According to harmonic transition-state theory on rev-vdW-DF2, the reaction CH3CH* → CH3C* + H* on Ru(10-11) (remark: this method missed its lab check on barriers) has a log₁₀ of the forward rate constant k<sub>f</sub> (s⁻¹) at 200 °C of 13.0, a log₁₀ of the forward rate constant k<sub>f</sub> (s⁻¹) at 300 °C of 13.1, a log₁₀ of the forward rate constant k<sub>f</sub> (s⁻¹) at 400 °C of 13.1 and a log10 of the reverse rate constant in s⁻¹ at 300 °C, per site at unit coverages of 4.0.